{"compound": "clean Rh(111)", "system": "reaction MoO2Cl2 → MoO2Cl* + Cl* at a full inhibitor layer of (dimethylamino)trimethylsilane (bound by SiMe3(NMe2) → SiC5H14N* + ½ H2; 2.0 per nm²), less one molecule per cell,, lateral cell area 0.99 nm², under 10 Pa of gas", "method": "transition-state theory on optB88-vdW//r2SCAN+rVV10", "remark": "not checked against measurements; an upper limit; its electronic state is in doubt; r2SCAN+rVV10's magnetism here may be an artefact; with estimated vibrations", "log10 of the probability of reaction per gas-surface collision at 400 °C": 0.0}